{"compound": "Mg2HgS2Se", "space_group": "P3m1", "method": "TPSS", "hole effective mass (harmonic mean over directions) [m_e]": 0.296}
{"compound": "InAl2GaSe6", "space_group": "R3", "method": "LDA", "remark": "doubtful: the gap is so narrow that the bands may be inverted", "hole effective mass (harmonic mean over directions) [m_e]": 0.471}
{"compound": "Zn3STe2", "space_group": "C222", "system": "+2.4% (001) biaxial strain, out-of-plane dimension fixed", "method": "PBEsol", "hole effective mass (harmonic mean over directions) [m_e]": 0.212, "total energy per atom referenced to zero strain [meV per atom]": 9.603, "mean in-plane normal stress in the tension-positive convention [GPa]": 2.769}
{"compound": "In2Al3AsSb4", "space_group": "Imm2", "method": "PBE+D3", "hole effective mass (harmonic mean over directions) [m_e]": 0.089}